First-principles data

a-InGaZnO$_4$ at a low density of 4.75 g/cm³, Zn atom (bonded to 3 O at 1.86 to 1.90 Å), pristine, quenched model 2
functional: r²SCAN
remark: such values missed their lab check; a learned potential made the glass
⁶⁷Zn quadrupolar coupling constant C_Q: 52.7 MHz
quadrupolar asymmetry: 0.21